1. Y4CoSe3 (P2/c): r²SCAN volume 24.2 Å³ per atom
2. Zn2OSe (I-42d): HSE06 theoretical least direct gap 1.84 eV, theoretical band gap with spin-orbit coupling 1.81 eV
3. Ni₂Al₃ (#139): r²SCAN shear modulus 70 GPa, Young's modulus 183 GPa [measured: Ni2Al3 (P-3m1): Young's modulus = 224 GPa]
4. YNi₅Zn₇ (#44), (101) surface plane, treated as non-magnetic: r²SCAN surface energy 1.55 J/m²
5. Fe₂Ni (#63): r²SCAN net moment 2.19 μB per atom
6. HgGeTe (#156): r²SCAN+rVV10 bulk modulus 24 GPa
7. VPd₆Cd (#123): r²SCAN elongation of the equilibrium shape 1, flatness of the equilibrium shape 1.17, mean surface energy of the equilibrium shape 1.55 J/m², formation energy of a 5 nm particle -0.126 eV per atom, sphericity of the equilibrium shape 0.93, share of the equilibrium shape on {001} 17 %
8. Co14Ni (P42/mnm), double counting: fixed, kelvin: 600: r²SCAN+DMFT at 600 K with a fixed double counting magnetic ions' share of the states at the poorer edge of the gap by DMFT, taken as 0 if there is no gap or a wide band sets it 0.00 %
9. TlPrTe₂ (#166): r²SCANh (remark: 4f levels left out) theoretical band gap 1.30 eV
10. cubic PdSe₂, (100) surface plane: r²SCAN adsorption energy of OH by r2SCAN 1.27 eV, adsorption energy of OOH by r2SCAN 4.40 eV, adsorption energy of OH less that of OOH by r2SCAN -3.129 eV
11. IrO₃ (#167): PBEsol energy of formation -0.64 eV per atom
12. Pb₂Te₅ (#1): HSE06 with spin-orbit coupling where it matters, averaged at 300 K, over all directions mean hole mass in HSE06 0.41 mₑ
13. monoclinic Sr₂ScSbO₆: r²SCAN+rVV10 net moment 0.00 μB per atom
14. BaSrHfSnO₆ (#216): r²SCAN volume 14.0 Å³ per atom
15. CaMg2Si2 (P4/mmm), elements: metals: r²SCAN energy of the cheapest swap of two unlike atoms 1.91 eV
16. Na₃Sn (#139), (101) surface plane: r²SCAN surface energy 0.33 J/m²
17. sodalite-type Ca₄Al₆O₁₃: r²SCAN theoretical least direct gap 4.54 eV
18. Ti₃O (#163), (0001) surface plane: RPA, on RPBE's structures adsorption energy of CO in the RPA -1.22 eV
19. BiCuO2 (P21/m): the study of doping limits (r²SCAN, against HSE06's band edges) n-type doping limit below the conduction-band bottom 0.09 eV, p-type doping limit above the valence-band top -0.01 eV
20. Cu₂MgSiS₄ (#31): a search for surface states (r²SCAN+rVV10) theoretical reach of empty surface states into the gap 0.00 eV, theoretical reach of filled surface states into the gap 0.00 eV, theoretical part of the gap that surface states fill 0.00 eV
21. PtSi₂ (#58): r²SCAN, for its lowest face surface energy 0.91 J/m², work function 4.70 eV
22. Sc2SnO5 (Cmcm): HSE06 theoretical least direct gap 5.47 eV, theoretical band gap with spin-orbit coupling 5.33 eV
23. Ir₃Si₂ (#62), (100) surface plane: r²SCAN (remark: perhaps lowered by a distortion) surface energy 1.85 J/m²
24. Rb2Cd2O3 (P21/c): DD-r²SCANH with spin-orbit coupling theoretical band gap 2.79 eV